BaSeS₂ (space group #113) was studied in r2SCAN+rVV10, where its electron effective mass mn* (density of states) equals 0.78 m₀, its Nc at 300 K equals 1.7e+19 cm^-3, its CB1–CB2 separation equals 0.24 eV, its valence-band hole effective mass equals 1.5 m₀, its valence-band density-of-states effective mass equals 2.1 m₀ and its effective density of states for holes at T = 300 K equals 7.8e+19 cm^-3.